r²SCAN+rVV10 gives cubic AlP(110)/cubic LaAlO3(110), fit 2 a work of separation of 0.959 J/m2, a shortest nearest-neighbour distance across the interface of 1.71 Å and an interfacial dipole of 1.41 eV.